DFT results

| Compound | Symmetry | System | Functional | Remark | Result |
|---|---|---|---|---|---|
| Ti8C2N3 | C2/m | at 3 GPa | DFT (r2SCAN) | - | length of lattice vector a 10.45 Å; lattice parameter b 6.020 Å; lattice constant c 5.150 Å; density 4.898 g/cm³; average nearest-neighbor distance 2.080 Å; minimum first-shell distance around C 2.090 Å |
| C4H3N3 | Pc | at 6 GPa | HSE06+D3(BJ) | without LO-TO splitting | highest optical phonon frequency at Γ 3332 cm⁻¹ |
| Mn2FeAl3 | P4/mmm | -2% biaxial strain in the (001) plane | DFT (r2SCAN) | - | total magnetic moment per atom 0.06 μB per atom |
| Co3Ge2S2 | R-3m | +2.25% shear strain between [0001] and [1-100] | DFT (r2SCAN) | - | total magnetic moment per atom 0.14 μB per atom |
| LiCaCl3 | Cmc21 | +3.38% shear strain between [001] and [010] | HSE06+D3 | - | computed E_g 6.83 eV |
| Ni7AlGe2 | I4/mmm | on the lattice of Pt7AlGe2 | DFT (PBEsol) | - | computed E_g 0.00 eV |
| YbNi2As2 | I4/mmm | +2% biaxial strain in the (100) plane | hybrid DFT (HSE06) | - | near-Fermi-level density of states (DOS, window half-width ≈ 0.2 eV) 0.360 states/eV per atom; total energy per atom referenced to zero strain 8.911 meV/atom; mean biaxial stress (tension positive) 4.102 GPa |
| Cr2CdC | R3m | - | DFT (PBEsol) | - | total magnetic moment per atom 0.18 μB per atom |
| HfGeSi2O8 | Pm | - | DFT (PBEsol) | - | hole conductivity effective mass (directional harmonic mean) 1.596 m_0 |
| Cr3HfCN3 | P4/mmm | - | DFT (PBEsol) | - | formation enthalpy -0.57 eV per atom |
| ScOs2Ge2 | I4/mmm | - | DFT (r2SCAN) | - | atomic volume 17.0 Å^3/atom |
| Rb2PtF6 (rubidium hexafluoroplatinate(IV)) | P-3m1 | - | rev-vdW-DF2 | - | computed E_g 2.54 eV |
| Ag4C4N4Te3S | Pm | +4.5% biaxial strain in the (001) plane | evGW0@r2SCAN | - | computed lowest direct bandgap 3.065 eV; median ħω of optical transitions 6.876 eV |
| C6Al2Cl10N2S4 | P-1 | -1% uniaxial strain along [001] | DFT-LDA | doubtful | hole conductivity effective mass (directional harmonic mean) 2.458 m_0 |
| CsRb2Au3Sb2 | R-3m | - | DFT (r2SCAN) | - | formation enthalpy -0.58 eV per atom |
| SrBiFeNbO6 | R3 | -2.25% biaxial strain in the (0001) plane | rSCAN | - | maximum local spin moment 3.636 Bohr magnetons |